DFT results

## Pnma Cd2GeAs4(100) on C2/c SrSiO3(10-1)
r2SCAN+rVV10 with HSE06 band edges results
valence-band offset (film minus the substrate): 3.95 eV
conduction-band offset (film minus the substrate): -1.78 eV

## TaRuRhIr [Pmmm], 193Ir Mössbauer spectrum
DFT (r2SCAN) results
ΔE$_{Q}$(Ir): -0.42 mm/s
principal component of the electric field gradient at the iridium site: -2.65 ×10²¹ V/m²
quadrupole asymmetry parameter for iridium: 0.44

## CrCo$_{3}$ [Pmmn, no. 59]
r2SCAN + SOC results
orbital magnetic moment of chromium with spins along c: 0.000 Bohr magnetons
local orbital moment on Cr for spin quantisation along the a axis: -0.004 Bohr magnetons

## CrCo$_{2}$Ir [Ama2, no. 40]
DFT (r2SCAN) results
principal component of the electric field gradient at the iridium site: -10.4 ×10²¹ V/m²
quadrupole asymmetry parameter for iridium: 0.71

## Pd$_{8}$Au$_{2}$Te [C2/m, no. 12]
DFT (r2SCAN) results
principal component of the electric field gradient at the gold site: -0.47 ×10²¹ V/m²
quadrupole asymmetry parameter for gold: 0.47
Au quadrupolar coupling magnitude: 6.24 MHz
frequency of the uppermost Au NQR line: 3.24 MHz

## Ca4SiN4 [P21/c], interstitial N
r2SCAN with HSE06 band edges results
remark: further charges may be stable
(3+/2+) triple donor level above the valence band: 0.02 eV
(3+/2+) triple donor level below the conduction band: 2.44 eV
(2+/+) double donor level above the valence band: 0.40 eV

## LuFeC$_{2}$ [Amm2, no. 38]
r2SCAN + SOC results
magnetic anisotropy energy density: 0.68 MJ/m³
anisotropy field B$_{a}$: 3.9 T

## W2Se3S [P-6m2]
HSE06 + SOC results
intrinsic conductivity normalised by the relaxation time τ at 900 K: 0.071 ×10¹⁸ per Ω m s